DFT results

DFT (r2SCAN) run on FeTaZr (space group Imma) finished: D(E_F) with spin-orbit interaction = 0.59 per eV per atom, E_coh with spin-orbit coupling = 5.97 eV atom⁻¹
DFT (r2SCAN) run on Pd3AuGa (space group P-1) finished: D(E_F) with spin-orbit interaction = 0.40 per eV per atom
DFT (r2SCAN) run on Zn4PtPd3La2 (space group P-4m2) finished: D(E_F) with spin-orbit interaction = 0.48 per eV per atom
DFT (r2SCAN) run on Zn2Pt9Cr (space group P4/mmm) finished: D(E_F) with spin-orbit interaction = 0.91 per eV per atom, E_coh with spin-orbit coupling = 4.74 eV atom⁻¹
DFT (r2SCAN) run on AlZnAu2 (space group Cm) finished: D(E_F) with spin-orbit interaction = 0.21 per eV per atom
DFT (r2SCAN) run on SnLa12Si5 (space group Immm) finished: D(E_F) with spin-orbit interaction = 0.71 per eV per atom
DFT (r2SCAN) run on InAu2PdBa8 (space group P2/m) finished: D(E_F) with spin-orbit interaction = 0.95 per eV per atom
DFT (r2SCAN) run on W4V9 (space group R-3m) finished: D(E_F) with spin-orbit interaction = 0.58 per eV per atom, E_coh with spin-orbit coupling = 5.56 eV atom⁻¹